DFT results

B$_2$FeNi in I$\bar{4}$m2, -2.4% biaxial strain parallel to (001) by PET-OMat-S (machine-learned potential) -> total energy per atom referenced to zero strain 11.98 meV/atom, average in-plane stress (σ$_{xx}$ + σ$_{yy}$)/2 (tensile > 0) -10.43 GPa
ordered Sn$_{0.25}$Ge$_{0.75}$Te in C2/m, -2.4% uniaxial strain parallel to [100] by DFT (PBEsol) -> total energy per atom referenced to zero strain 3.209 meV/atom, uniaxial stress (+ tensile, − compressive) -1.471 GPa
CoRh in P$\bar{6}$m2, +2% biaxial strain parallel to (0001) by PET-OMat-S (machine-learned potential) -> total energy per atom referenced to zero strain 10.46 meV/atom, average in-plane stress (σ$_{xx}$ + σ$_{yy}$)/2 (tensile > 0) 6.414 GPa
Mg2ZnO3 in P-3m1, +2% uniaxial strain along [0001], other dimensions held by rigid-ion Morse (force field) -> total energy per atom referenced to zero strain 3.700 meV/atom, uniaxial stress (+ tensile, − compressive) 6.276 GPa
HfS$_2$Se$_2$Sn, freestanding sheet, +0.5% uniaxial strain along the shortest lattice vector by DFT (PBEsol) -> total energy per atom referenced to zero strain 0.152 meV/atom, uniaxial stress (tension positive) 0.327 N/m
ordered NiGe$_{0.5}$Si$_{0.5}$ in Pmn2$_1$, +1% uniaxial strain parallel to [100] by PET-OMAD-S (machine-learned potential) -> total energy per atom referenced to zero strain 0.199 meV/atom, uniaxial stress (+ tensile, − compressive) 0.531 GPa
ilmenite-type MgSnO3 in R-3, +1.5% uniaxial strain along [0001] by SevenNet-0 (machine-learned potential) -> total energy per atom referenced to zero strain 1.310 meV/atom, uniaxial stress (+ tensile, − compressive) 2.407 GPa
zirconium(IV) chloride in P2/c, +1.5% (010) biaxial strain, out-of-plane dimension fixed by PET-OMat-S+D3(BJ) (machine-learned potential) -> total energy per atom referenced to zero strain 1.152 meV/atom, average in-plane stress (σ$_{xx}$ + σ$_{yy}$)/2 (tensile > 0) 0.416 GPa
GeO$_6$Si$_2$ in C222, +0.5% biaxial strain parallel to (001) by PET-OMat-S (machine-learned potential) -> total energy per atom referenced to zero strain 0.276 meV/atom, average in-plane stress (σ$_{xx}$ + σ$_{yy}$)/2 (tensile > 0) 0.594 GPa
GeSi2 in I-4m2, -0.5% biaxial strain in the (001) plane by GFN1-xTB (tight binding) -> total energy per atom referenced to zero strain 0.438 meV/atom, average in-plane stress (σ$_{xx}$ + σ$_{yy}$)/2 (tensile > 0) -0.619 GPa
Ba2FeNbO6 in P4/mmm, +1.5% biaxial strain in the (001) plane by PET-OMat-S (machine-learned potential) (remark: not the ground state) -> total energy per atom referenced to zero strain 5.386 meV/atom, average in-plane stress (σ$_{xx}$ + σ$_{yy}$)/2 (tensile > 0) 3.981 GPa
ordered Hf$_{0.5}$Zr$_{0.5}$Se$_2$ in I$\bar{4}$m2, -1.5% uniaxial strain parallel to [001] by DFT (PBEsol) -> total energy per atom referenced to zero strain 0.664 meV/atom, uniaxial stress (+ tensile, − compressive) -0.592 GPa